Simulation summary

PBE0-D3(BJ)/SMD//B3LYP-D4 gives Si-O bond breaking by H2O in the water-solvated Si(OH)2F-OSi(OH)3 cluster model of SiO2 (no additional explicit waters, 1 M etchant, associative pathway) (remark: this method missed its lab check; the change with temperature is unreliable) a log10 of the Eyring rate constant per bond (s⁻¹) in pure water at 80 °C of -6.6 and a log10 of the Eyring rate constant per bond (s⁻¹) in pure water at 160 °C of -4.0.

r2SCAN-D4/SMD//B3LYP-D4 predicts that Ge(OH)F2-OSiH3 + F⁻(aq) (Ge–O cleavage, SiGe oxide cluster model) (associative attack at 1 molar etchant, with 3 more water molecules included explicitly) (remark: this method missed its lab check; the change with temperature is unreliable) has a lg(k/s⁻¹) per bond from Eyring theory at 80 °C and c(etchant) = 1 mol/L of 8.9.

ωB97M-V/C-PCM//B3LYP-D4 gives Si–N bond cleavage in Si(CH3)(OH)2-NHSiH3 (SiCN cluster model) by OH⁻ and N(CH3)4⁺ in aqueous solution (3 extra explicit H2O, [preassociated etchant] = 1 M, associative mechanism) (remark: this method missed its lab check; the change with temperature is unreliable; ωB97M-V's Si-N barriers are far below those from measured etch rates) a log10 of the pseudo-first-order Eyring rate constant per bond in s⁻¹ at 80 °C and 1 mol/L preassociated etchant of 2.9.

ωB97M-V/C-PCM//B3LYP-D4 gives Si-Ge bond breaking by H2O in the water-solvated Si(GeH3)(OH)2-GeH3 cluster model of SiGe (1 additional explicit water molecule(s), neat water, direct mechanism without adduct) (remark: this method missed its lab check; the change with temperature is unreliable; ωB97M-V's barriers for Ge and SiGe are far above those from measured etch rates) a log10 of the Eyring rate constant per bond (s⁻¹) in pure water at 80 °C of -2.1 and a log10 of the Eyring rate constant per bond (s⁻¹) in pure water at 160 °C of -0.6.

LC-ωPBE-D3(BJ)/SMD//B3LYP-D4 gives the oxidation of the Si-Si linkage in Si(SiH3)(OH)2-SiH3 (a molecular model of silicon) in aqueous media with H2O2 as the oxidant (c(etchant) = 1 mol dm⁻³, one-step oxidation, no extra explicit water molecules) (remark: this method missed its lab check; the change with temperature is unreliable) a lg(k/s⁻¹) per bond from Eyring theory at 80 °C and c(etchant) = 1 mol/L of -12.3.

ωB97M-V/C-PCM//B3LYP-D4 predicts that Si-Si bond scission by HF(aq) in Si(OH)3-Si(SiH3)(GeH3)2 (a molecular model of SiGe) (associative attack at 1 molar etchant, with 3 more water molecules included explicitly) (remark: this method missed its lab check; the change with temperature is unreliable) has a lg(k/s⁻¹) per bond from Eyring theory at 80 °C and c(etchant) = 1 mol/L of 1.4.

ωB97M-V/C-PCM//B3LYP-D4 gives the Zn-O bond-breaking reaction between HF and Zn(OH)(H2O)2-OGa(OH)2(H2O) in water (model cluster for oxides of In, Ga, Zn or Sn, including IGZO and ITO) (3 additional explicit H₂O, etchant at 1 mol L⁻¹, path starting with binding of the new group at the metal center) (remark: this method missed its lab check; the change with temperature is unreliable; the metal has fewer neighbors than in many solids, so may react far more easily than its film; the metal may hold too few waters; ωB97M-V's barriers on metals are below measured ones; forms with a further bridge, which can be much lower, were left out) a lg(k/s⁻¹) per bond from Eyring theory at 80 °C and c(etchant) = 1 mol/L of 7.5.

r2SCAN-D4/SMD//B3LYP-D4 gives the cleavage of the In–P bond by HF in water for the In(OH)2(H2O)-PH2 cluster model of InP (1 further explicit water, 1 mol/L etchant, metal-first pathway (the new group binds the metal first)) (remark: this method missed its lab check; the change with temperature is unreliable; the metal has fewer neighbors than in many solids, so may react far more easily than its film; the metal may hold too few waters; ωB97M-V's barriers on metals are below measured ones) a lg(k/s⁻¹) per bond from Eyring theory at 80 °C and c(etchant) = 1 mol/L of 0.1.

ωB97M-V/C-PCM//B3LYP-D4 predicts that the reaction of water with Si(SiH3)3-Br (a cluster model for silicon previously etched with a halogen) that breaks the Si-Br bond in aqueous solution (extra explicit H2O: 4, medium: pure water, mechanism: associative) (remark: this method missed its lab check; the change with temperature is unreliable; rough, as its top isn't a saddle) has a log10 of the Eyring rate constant per bond (s⁻¹) in pure water at 80 °C of 5.2 and a log10 of the Eyring rate constant per bond (s⁻¹) in pure water at 160 °C of 5.2.

ωB97M-V/C-PCM//B3LYP-D4 predicts that Si–N bond cleavage in Si(NH2)F2-N(SiH3)2 (a silicon nitride cluster model) by OH⁻ with N(CH3)4⁺ in aqueous solution (3 extra explicit H2O, [preassociated etchant] = 1 M, associative mechanism) (remark: this method missed its lab check; the change with temperature is unreliable; ωB97M-V's Si-N barriers are far below those from measured etch rates) has a log10 of the pseudo-first-order Eyring rate constant per bond in s⁻¹ at 80 °C and 1 mol/L preassociated etchant of 1.5.

LC-ωPBE-D3(BJ)/SMD//B3LYP-D4 gives the cleavage of the Si–O bond by H3PO4 in water for the SiF3-OSiH3 cluster model of SiO2 (associative attack at 1 molar etchant, with 2 more water molecules included explicitly) (remark: this method missed its lab check; the change with temperature is unreliable) a lg(k/s⁻¹) per bond from Eyring theory at 80 °C and c(etchant) = 1 mol/L of 4.1 and a lg(k/s⁻¹) per bond from Eyring theory at 160 °C and c(etchant) = 1 mol/L of 4.0.

r2SCAN-D4/SMD//B3LYP-D4 predicts that H3PO4 attack on Si(OH)2F-CH2SiH3 (a cluster representing SiC or SiCO) in water leading to Si–C cleavage (associative attack at 1 molar etchant, with 3 more water molecules included explicitly) (remark: this method missed its lab check; the change with temperature is unreliable) has a lg(k/s⁻¹) per bond from Eyring theory at 80 °C and c(etchant) = 1 mol/L of -10.0 and a lg(k/s⁻¹) per bond from Eyring theory at 160 °C and c(etchant) = 1 mol/L of -7.9.

PBE0-D3(BJ)/SMD//B3LYP-D4 gives the aqueous cleavage of the Ge-Ge bond of GeH2(OH)-GeH3 (a cluster model of germanium) by F⁻ with NH4⁺ (3 further explicit waters, etchant at 1 mol/L, its parts already together, associative path) (remark: this method missed its lab check; the change with temperature is unreliable; ωB97M-V's barriers for Ge and SiGe are far above those from measured etch rates) a log10 of the pseudo-first-order Eyring rate constant per bond in s⁻¹ at 80 °C and 1 mol/L preassociated etchant of -6.4.

r2SCAN-D4/SMD//B3LYP-D4 gives the aqueous cleavage of the Si-O bond of SiF3-OGa(OH)2(H2O) (a cluster model of a silicate of Ga) by F⁻ (3 further explicit waters, etchant at 1 mol/L, associative path) (remark: this method missed its lab check; the change with temperature is unreliable; the metal has fewer neighbors than in many solids, so may react far more easily than its film; the metal may hold too few waters; forms with a further bridge, which can be much lower, were left out) a lg(k/s⁻¹) per bond from Eyring theory at 80 °C and c(etchant) = 1 mol/L of 8.6.

PBE0-D3(BJ)/SMD//B3LYP-D4 gives the oxidation of the Si-Si linkage in SiH2(SiH3)-SiH3 (a molecular model of silicon) in aqueous media with H2O2 as the oxidant (microsolvated by 2 additional H2O, c(etchant) = 1 mol/L, oxidation in multiple steps) (remark: this method missed its lab check; the change with temperature is unreliable) a lg(k/s⁻¹) per bond from Eyring theory at 80 °C and c(etchant) = 1 mol/L of -6.5.

r2SCAN-D4/SMD//B3LYP-D4 predicts that H2O2/HF oxidation of the Ge-H bond in the germanium cluster model Ge(GeH3)3-H, in water (3 extra waters included explicitly, relative to the preassociated etchant at 1 M, single-step oxidation path) (remark: this method missed its lab check; the change with temperature is unreliable; B3LYP-D4 and ωB97M-V disagree, so the saddle may be misplaced; ωB97M-V's barriers for Ge and SiGe are far above those from measured etch rates) has a log10 of the pseudo-first-order Eyring rate constant per bond in s⁻¹ at 80 °C and 1 mol/L preassociated etchant of 0.5.

DLPNO-CCSD(T)/CBS//B3LYP-D4 plus ωB97M-V/SMD solvation gives the aqueous oxidation of the Si-H bond of SiH2(NH2)-H (a cluster model of hydrogen-rich nitride or polysilazane) by peracetic acid (microsolvated by 3 additional H2O, c(etchant) = 1 mol/L, oxidation in multiple steps) (remark: this method missed its lab check; the change with temperature is unreliable; probably overstates the barrier, as another protonated group would leave first) a lg(k/s⁻¹) per bond from Eyring theory at 80 °C and c(etchant) = 1 mol/L of 4.1.

LC-ωPBE-D3(BJ)/SMD//B3LYP-D4 gives Si–N bond cleavage by HF together with H3O⁺ in the silicon nitride cluster model Si(NHSiH3)2(NH2)-NH2 in aqueous solution (3 extra explicit H2O, [preassociated etchant] = 1 M, associative mechanism) (remark: this method missed its lab check; the change with temperature is unreliable; rough, as its top isn't a saddle; ωB97M-V's Si-N barriers are far below those from measured etch rates) a log10 of the pseudo-first-order Eyring rate constant per bond in s⁻¹ at 80 °C and 1 mol/L preassociated etchant of 7.0.

PBE0-D3(BJ)/SMD//B3LYP-D4 predicts that the Si-Si bond oxidation of Si(OH)3-Si(OH)3 (silicon cluster model) by HO2⁻ in aqueous solution (microsolvated by 3 additional H2O, c(etchant) = 1 mol/L, oxidation in multiple steps) (remark: this method missed its lab check; the change with temperature is unreliable) has a lg(k/s⁻¹) per bond from Eyring theory at 80 °C and c(etchant) = 1 mol/L of 8.7.

r2SCAN-D4/SMD//B3LYP-D4 gives wet-chemical Ge-Si bond oxidation in SiGe (Ge(SiH3)3-SiH3 cluster) by aqueous H2O2 containing NH3 (extra explicit H2O: 3, etchant: 1 M and preassociated, oxidation: multistep) (remark: this method missed its lab check; the change with temperature is unreliable; ωB97M-V's barriers for Ge and SiGe are far above those from measured etch rates) a log10 of the pseudo-first-order Eyring rate constant per bond in s⁻¹ at 80 °C and 1 mol/L preassociated etchant of 2.8.

PBE0-D3(BJ)/SMD//B3LYP-D4 gives the aqueous cleavage of the Si-C bond of SiF3-CH2F (a cluster model of a low-k film, as made or after a plasma) by water (3 further explicit waters, in pure water, associative path) (remark: this method missed its lab check; the change with temperature is unreliable) a log10 of the Eyring rate constant per bond (s⁻¹) in pure water at 80 °C of -7.1 and a log10 of the Eyring rate constant per bond (s⁻¹) in pure water at 160 °C of -4.9.

LC-ωPBE-D3(BJ)/SMD//B3LYP-D4 gives the acidic hydrolysis of the Si-Si bond of SiHF2-SiH3 (Si cluster model) by H3O⁺(aq) (associative attack at 1 molar etchant, with 3 more water molecules included explicitly) (remark: this method missed its lab check; the change with temperature is unreliable; probably too high, as the hydronium must stay beside the bond) a lg(k/s⁻¹) per bond from Eyring theory at 80 °C and c(etchant) = 1 mol/L of -13.0 and a lg(k/s⁻¹) per bond from Eyring theory at 160 °C and c(etchant) = 1 mol/L of -10.1.

r2SCAN-D4/SMD//B3LYP-D4 predicts that the aqueous oxidation of the Si-Ge bond in SiH3-GeH3, a cluster model of SiGe, by peracetic acid with HF (3 extra waters included explicitly, relative to the preassociated etchant at 1 M, single-step oxidation path) (remark: this method missed its lab check; the change with temperature is unreliable; ωB97M-V's barriers for Ge and SiGe are far above those from measured etch rates) has a log10 of the pseudo-first-order Eyring rate constant per bond in s⁻¹ at 80 °C and 1 mol/L preassociated etchant of 0.1.

PBE0-D3(BJ)/SMD//B3LYP-D4 predicts that aqueous-phase acidic Si–Br hydrolysis with H3O⁺ in a Si(SiH3)3–Br cluster representing silicon after halogen etching (associative attack at 1 molar etchant, with 3 more water molecules included explicitly) (remark: this method missed its lab check; rough, as its top isn't a saddle; probably too high, as the hydronium must stay beside the bond) has a lg(k/s⁻¹) per bond from Eyring theory at 25 °C and c(etchant) = 1 mol/L of -2.5.